Computed values

- SrCuSbS₃ (space group P2₁/m): r²SCAN ΔHf -0.97 eV atom⁻¹